Computed values

Q: What does PBEsol give for the (1 1 0) face of Ga₄Co₅Ge (#123) (8.0 Å thin film)?
A: The near-Fermi-level density of states (DOS, window half-width ≈ 0.2 eV) is 0.614 states/eV per atom and the maximum local spin moment is 0.000 Bohr magnetons.

Q: What does SG4 give for the (0 0 1) face of Mo₈Ta₃ (#12) (11.9 Å thin film)?
A: The near-Fermi-level density of states (DOS, window half-width ≈ 0.2 eV) is 0.783 states/eV per atom.

Q: What does TASK give for Cr₃W₂V (#123)?
A: The near-Fermi-level density of states (DOS, window half-width ≈ 0.2 eV) is 0.540 states/eV per atom.

Task: estimate the r2SCAN result for UIrSi3 (I4mm).
Answer: near-Fermi-level density of states (DOS, window half-width ≈ 0.2 eV) 0.542 states/eV per atom, DOS spin polarization near EF 50.52 % and maximum local spin moment 2.376 Bohr magnetons

Task: estimate the r2SCAN result for a (0001) film of MgAg3 (about 7 Å thick).
Answer: near-Fermi-level density of states (DOS, window half-width ≈ 0.2 eV) 0.307 states/eV per atom

Task: estimate the PBEsol result for a (101) film of Fe4CoSi (about 11 Å thick (on the ordered crystal's own axes), with Mn for the outermost Fe).
Answer: near-Fermi-level density of states (DOS, window half-width ≈ 0.2 eV) 0.822 states/eV per atom, DOS spin polarization near EF -1.22 % and maximum local spin moment 3.608 Bohr magnetons

Q: What does HSE06 give for the (100) surface of SrPdSi3 (I4mm) (8.5 Å film) (remark: doubtful)?
A: The near-Fermi-level density of states (DOS, window half-width ≈ 0.2 eV) is 0.283 states/eV per atom.

Task: estimate the optPBE-vdW result for PdNb₄Ta₅ (#123).
Answer: near-Fermi-level density of states (DOS, window half-width ≈ 0.2 eV) 1.084 states/eV per atom

Q: What does HSE06 give for the (101) surface of Ba2Zn (I4/mcm) (13.7 Å film)?
A: The near-Fermi-level density of states (DOS, window half-width ≈ 0.2 eV) is 1.015 states/eV per atom.

Q: What does HSEsol give for the (1 0 1) face of Al₂Rh₃W (#123) (11.0 Å thin film)?
A: The near-Fermi-level density of states (DOS, window half-width ≈ 0.2 eV) is 0.264 states/eV per atom.

Q: What does HLE17 give for the (1 0 0) face of AuCo₂Hf₂ (#127) (6.9 Å thin film) (remark: doubtful)?
A: The near-Fermi-level density of states (DOS, window half-width ≈ 0.2 eV) is 0.829 states/eV per atom.

Task: estimate the PBEsol result for the (0 1 0) face of MoW₄Nb (#38) (4.7 Å thin film).
Answer: near-Fermi-level density of states (DOS, window half-width ≈ 0.2 eV) 0.722 states/eV per atom

Task: estimate the PBEsol result for the (1 0 0) face of BiYSe (#129) (10.6 Å thin film) (remark: doubtful).
Answer: near-Fermi-level density of states (DOS, window half-width ≈ 0.2 eV) 0.357 states/eV per atom

Q: What does BEEF-vdW give for the (1 0 0) face of Hf₅N₄ (#87) (7.1 Å thin film)?
A: The near-Fermi-level density of states (DOS, window half-width ≈ 0.2 eV) is 0.524 states/eV per atom.

Q: What does r2SCAN give for the (100) surface of CrIr2Rh (I-4m2) (5.6 Å film)?
A: The near-Fermi-level density of states (DOS, window half-width ≈ 0.2 eV) is 1.050 states/eV per atom, the DOS spin polarization near EF is 30.32 % and the maximum local spin moment is 3.477 Bohr magnetons.

Task: estimate the HSE06 result for a (001) film of TiCo (about 8 Å thick).
Answer: near-Fermi-level density of states (DOS, window half-width ≈ 0.2 eV) 0.380 states/eV per atom

Q: What does r2SCAN give for the (1 1 0) face of Sc₄Te₄Se (#12) (7.5 Å thin film)?
A: The near-Fermi-level density of states (DOS, window half-width ≈ 0.2 eV) is 0.650 states/eV per atom.

Task: estimate the SOGGA result for the (101̄0) face of InPtSr (#189) (13.1 Å thin film) (remark: doubtful).
Answer: near-Fermi-level density of states (DOS, window half-width ≈ 0.2 eV) 0.555 states/eV per atom

Task: estimate the PBEsol+SOC result for the (1 0 0) face of CoZrSi₃ (#65) (3.8 Å thin film).
Answer: near-Fermi-level density of states (DOS, window half-width ≈ 0.2 eV) 0.758 states/eV per atom, maximum local spin moment 0.732 Bohr magnetons and maximum on-site orbital magnetic moment (absolute value) 0.040 Bohr magnetons

Task: estimate the SOGGA result for the (101̄1) face of Zn₂Ir₃ (#166) (4.7 Å thin film).
Answer: near-Fermi-level density of states (DOS, window half-width ≈ 0.2 eV) 1.334 states/eV per atom

Task: estimate the HSE06 result for the (0 0 1) face of WTa₁₀ (#12) (6.2 Å thin film).
Answer: near-Fermi-level density of states (DOS, window half-width ≈ 0.2 eV) 0.824 states/eV per atom

Task: estimate the HSE06 result for the (1 0 0) face of InPt₂Np₂ (#127) (7.6 Å thin film) (remark: not the ground state).
Answer: near-Fermi-level density of states (DOS, window half-width ≈ 0.2 eV) 0.455 states/eV per atom, DOS spin polarization near EF 36.17 % and maximum local spin moment 3.777 Bohr magnetons

Task: estimate the vdW-DF3-opt1 result for PtRu₂Ti₃ (#123).
Answer: near-Fermi-level density of states (DOS, window half-width ≈ 0.2 eV) 0.971 states/eV per atom

Q: What does PBEsol give for Ga₃PdPt₂Mg₃ (#189)?
A: The near-Fermi-level density of states (DOS, window half-width ≈ 0.2 eV) is 0.383 states/eV per atom.

Q: What does HSE06 give for the (010) surface of HfZr4CN4 (Imm2) (4.6 Å film) (remark: doubtful)?
A: The near-Fermi-level density of states (DOS, window half-width ≈ 0.2 eV) is 0.358 states/eV per atom.

Task: estimate the r2SCAN result for the (101̄0) face of HfN (#194) (5.4 Å thin film).
Answer: near-Fermi-level density of states (DOS, window half-width ≈ 0.2 eV) 0.413 states/eV per atom

Q: What does r2SCAN give for SnCuAg₂Te₄ (#121)?
A: The near-Fermi-level density of states (DOS, window half-width ≈ 0.2 eV) is 0.478 states/eV per atom, the G_Hill is 12.69 GPa, the Young's modulus (Voigt–Reuss–Hill average) is 34.94 GPa, the elastic constant C11 is 55.70 GPa, the elastic constant C12 is 41.07 GPa and the elastic constant C13 is 42.37 GPa.

Q: What does HSE03 give for Pt₂Nb₃Ta₃ (#155)?
A: The near-Fermi-level density of states (DOS, window half-width ≈ 0.2 eV) is 0.905 states/eV per atom.

Task: estimate the MVS result for the (001) surface of HfGaAl (P4/nmm) (20.9 Å film).
Answer: near-Fermi-level density of states (DOS, window half-width ≈ 0.2 eV) 0.392 states/eV per atom

Task: estimate the N12 result for the (11-20) surface of SrScPt2Ga2 (P-3m1) (8.8 Å film).
Answer: near-Fermi-level density of states (DOS, window half-width ≈ 0.2 eV) 0.688 states/eV per atom

Task: estimate the rMS-RPBEl result for the (1 0 0) face of Ga₂Sc₂La (#139) (6.6 Å thin film).
Answer: near-Fermi-level density of states (DOS, window half-width ≈ 0.2 eV) 1.377 states/eV per atom

Q: What does HSE06 give for Zn₃PtBa (#107)?
A: The near-Fermi-level density of states (DOS, window half-width ≈ 0.2 eV) is 0.422 states/eV per atom.